| compound | symmetry | system | method | remark | energy relative to the P3m1 order with 0% unlike pairs [meV/atom] |
|---|---|---|---|---|---|
| trigonal V3WSi2C6 | #156 | P3m1 order with 8% unlike pairs | rMS-RPBEl | doubtful: it includes the strain energy of another functional's geometry | -0.644 |